First-principles data

Formula & Case & Theory & Remark & Net Bader charge on the adsorbate [e] & Work function change on adsorption [eV] \\
\hline
acetone adsorbed on Ru(0001), with a full layer of H in fcc hollows & coverage 0.99 per nm², intact & r2SCAN+rVV10 & at best metastable, as a reacted form is lower in r2SCAN+rVV10 & -0.02 & -0.43 \\